First-principles data

compound; symmetry; case; method; remark; surface energy per unit area [J/m²]
(10-13)-oriented SrO2 surface; P3121; -; r²SCAN; perhaps lowered by a distortion; 0.66
(110)-oriented Zn5Ga3Al2As5S5 surface; Pmm2; -; r²SCAN; -; 0.86
(100)-oriented CaBiZnVO6 surface; Pnma; -; r²SCAN; -; 0.73
(0001)-oriented Sr3(BO3)2 surface; R-3c; -; r²SCAN; -; 0.60
(100)-oriented Zn3AsTe2 surface; Cmc21; -; r²SCAN; -; 0.33
(001)-oriented La12H(NH)(NH2)3As10 surface; P1; -; r2SCAN+D4; may be polar; 0.31
GdSc22AlTe12S24; Pmm2; (021) surface; r2SCAN+rVV10; -; 0.50
(102)-oriented CuAl3PN5 surface; P21; -; r²SCAN; -; 1.98
(11-23)-oriented YRh2 surface; P63/mmc; -; r²SCAN; -; 1.90
(001)-oriented Sc8Mg4Hf4As15Te surface; P4mm; -; r²SCAN; -; 0.58
BeAlCrO4; P4122; (001) surface; r²SCAN; -; 1.72
LaY(BO3)2; R-3; (10-14) surface; r²SCAN; -; 0.80
(110)-oriented BaBeGeO4 surface; Pna21; -; r²SCAN; -; 0.83
K2Sc6Se6S3; P63/mcm; (0001) surface; r²SCAN; -; 0.33
(310)-oriented Zr15Ag2Hg2Sn surface; P42/m; -; r2SCAN+rVV10; -; 2.12
(11-1)-oriented Sr4Zn2Ta2O11 surface; Cm; -; r²SCAN; may be polar; 1.49